{"formula": "trigonal Al3NP2", "sg": "P3m1, trigonal", "xc": "PET-OMat-S (machine-learned potential)", "Hill shear modulus [GPa]": 45.05, "Young's modulus (Voigt–Reuss–Hill average) [GPa]": 116.8, "single-crystal elastic constant C11 [GPa]": 147.0, "single-crystal elastic constant C12 [GPa]": 59.92, "single-crystal elastic constant C13 [GPa]": 60.32, "single-crystal elastic constant C33 [GPa]": 212.8}